Compound	Symmetry	System	Functional	Remark	Result
C vacancy (V_C) near the SiO2/4H-SiC(1-100) interface	-	site coordinated to 4 Si in the 4H-SiC layer, at a distance of 2.0 Å from interface 1	TASK	one site in one model; the same calculation in HSE06 missed its lab check	Fermi level above the 4H-SiC VBM at which charge states 0 and -2 have equal formation energy 2.66 eV
α-cristobalite SiO2(101) with a single-silanol density of 4.9 nm⁻²	-	band of the bend of OH bonded to Si (mixed with the Si-O stretch of OH bonded to Si; 2 modes per cell) at the reacting site after the step O-MoCl4* + H2O → O-MoCl3(OH)* + HCl (earlier: MoCl5 binds at O-H and loses Cl as HCl), slab model with a cell area of 1.6 nm²	rev-vdW-DF2	not checked against measurements; the product may have lower forms	IR intensity per cell with the field normal to the surface 120 km/mol
bare Cu(100)	-	surface Cu atom (bonded to H and 8 Cu, and to Si of the adsorbate; 0.1 Å above the adsorbate-free surface's top heavy atom; one of 2 alike) beside the adsorbed product of the step SiH2Cl2 → SiH2Cl* + Cl*, coverage 0.99 per nm²	r2SCAN on r2SCAN+rVV10 geometries	the product may have lower forms	Bader effective charge of copper in the ground state 0.06 e; Bader charge of Cu with the core hole (hole charge included) 0.55 e
Se-substitutional Si in freestanding ML GaSe	-	-	HSE06	such sites, shapes and spins missed their lab check	overall spin moment when the charge is -2 0.0 Bohr magnetons; separation between the Si atom and its closest neighbour, Ga, for q = -2 2.40 Å; q_Bader(Si), charge state -2 -0.13 e
CH2-bridged OSG (SiCOH) with CH2 at 25% of the bridging sites (modeled as Si32C16O48H32)	-	reaction Si-O + CH3OH → Si-OCH3 + H-O of one molecule with one Si-O bond, single typical bond, r = 1.62 Å, empty glass: target Si bonded to 3 O and 1 C, leaving O to 2 Si, inclined 133° to the bond	r2SCAN+rVV10	the glass is a bond-switching model	Bader charge on the attacked Si atom 3.15 e; leaving O Bader charge -1.64 e
non-crystalline In–Ga–Zn oxide with [In]:[Ga]:[Zn] = 3:2:1	-	O atom (bonded to 1 In, 2 Ga and 1 Zn; 3.46 Å from the defect) at an O vacancy (charge 0; the missing O was bonded to 1 In and 2 Ga; nearest metals In at 1.7 Å, Ga at 1.8 Å, Ga at 2.6 Å, Ga at 3.1 Å and In at 3.8 Å)	HSE06 on r2SCAN geometries	such values missed their lab check; a learned potential made the glass	¹⁷O QCC (C_Q) -2.20 MHz
a-TiSi2O6	-	one N2 molecule, lowest-energy site in one cell, centered 2.55 Å from the nearest atom of the pristine glass, shortest contact N–Ti 2.40 Å	PBE0-D3(BJ) on r2SCAN+rVV10 geometries	not checked against measurements; a learned potential made the glass	binding energy of the dissolved species in the host (free gas as zero, negative if bound) -0.11 eV
isolated slab of 6 cation layers cleaved from bulk rutile GeO2 (P42/mnm) along the (100) plane	-	2×2 surface unit cell, area 51 Å², HF adsorbed on both sides, 3 on each	r2SCAN on r2SCAN+rVV10 geometries	not checked against measurements	γ_surf (mean of both faces, relative to the crystal and free HF at 0 K) -0.10 J/m²; ΔE vs. bulk rutile (P42/mnm) + free HF at 0 K -27.5 meV per cation; ΔE_ads per HF vs. the bare slab (exothermic if negative) -1.368 eV
β-Si3N4(0001) surface terminated with 6.0 NH2 and 6.0 NH per nm²	-	band of the rock of CH3 bonded to N (the 2nd highest in wavenumber of 3 such; 2 modes per cell) at the reacting site before the step N-Hf(NH2)(NMe2)2* + NH3 → N-Hf(NH2)2(NMe2)* + HNMe2 (earlier: Hf(NMe2)4 binds at N-H and loses NMe2 as HNMe2, then NH3 replaces the grafted group's NMe2 with NH2, releasing HNMe2), slab model with a cell area of 1.5 nm²	rev-vdW-DF2	not checked against measurements	IR intensity per cell with the field normal to the surface 3.4 km/mol
zinc-blende GaAs	F-43m	Pt on Ga's site, in its lowest form at each charge	r²SCAN	the spin is unsure	lowest eigenvalue of the elastic dipole tensor in charge state +1, with the Fermi level at the VBM (positive for lattice expansion) -3.2 eV; P_2 (principal elastic dipole components ordered P_1 ≤ P_2 ≤ P_3, positive = expansive), q = +1, E_F = E_VBM -3.2 eV; maximum eigenvalue of the elastic dipole tensor P_ij for q = +1 and E_F = E_VBM (positive = expansive) 6.1 eV
gas-phase abstraction Mo((CH3)3CN)2(N(CH3)2)2 + CH3 → Mo((CH3)3CN)2(CH3NCH2)(N(CH3)2) + CH4	-	-	ωB97X-D3(BJ)	-	activation entropy ΔS‡ at 298 K and 1 bar for the doublet pathway from isolated reactants -147.0 J/(mol K); zero-point vibrational energy contribution to the enthalpy of activation from separated reactants along the doublet path -1.1 kJ/mol
V_O defect in the interface region of a-HfO2 on a-SiO2, interface model 2	-	1.2 Å into the amorphous SiO2 from interface 1, total charge 0, reaction: Si-Si + HF → Si-F + H-Si	HSE06	one path at one site in one model; an end point may not be fully relaxed; may include a change elsewhere in the stack; the products have a lower arrangement; not checked against measurements	E_FS − E(site⁰) − E(HF, gas) -0.47 eV
ferroelectric orthorhombic HfO2	-	C_{O}–Ta_{Hf} center, charge 0, spin 1/2, on the O site with 3 Hf at a mean 2.10 Å, about C1 symmetry, nucleus: Hf with 6 O at 2.04 to 2.27 Å and 1 C at 2.24 Å, 2.24 Å from the atom with the most spin	PBEsol on HSE06 geometries	this charge is never the stable one; the electron may be partly the host's own	atomic spin population (Voronoi partitioning) 0.007 electrons
a Ga vacancy near the interface of SiO2 on GaN(1-100)	-	6.2 Å into the GaN from interface 2, at a site bonded to 4 N, Fermi level at the VBM of GaN, against α-Ga	HSE06	one site in one model; the defect moves or rebonds away from this site; a hybrid's energy for a metal is a doubtful reference; not checked against measurements	formation energy (q = +3) 5.40 eV; formation energy (q = +2) 6.01 eV
reactant complex of the gas-phase oxidative addition Ir(Me-amd)(CO)2 + N2H4 → Ir(Me-amd)(NH2)2(CO)2	-	singlet; Me-amd: N,N'-dimethylacetamidinate	PW6B95-D3(BJ)//ωB97X-D3(BJ)	not checked against measurements	enthalpy change from the free reactants at 298 K -22.9 kJ/mol
the reaction SiH4* + F* → SiH3* + HF* on Ir(211) precovered with 12.8 F per nm²	-	1.09 nm² cell	optB88-vdW//rev-vdW-DF2	the same calculation in rev-vdW-DF2 missed its lab check on clean surfaces' barriers; the layer rearranges into a higher form than its reference, and a lower one may exist; a pose with a barely broken bond is lower; an adsorbed state may be short-lived; it may split as it lands	barrier height from the separately adsorbed reactants 0.73 eV